At the DFT-HSE06 level, SrAuSi2P3 [P2_1/m, No. 11] shows a heat of formation of -0.48 eV per atom.
According to SCAN+rVV10, LiAlSiO4 [I-4, No. 82] has a heat of formation of -3.10 eV per atom. When LiAlSiO4 (β-eucryptite) is measured, the formation enthalpy is -2060 kJ/mol (single crystal, 298 K).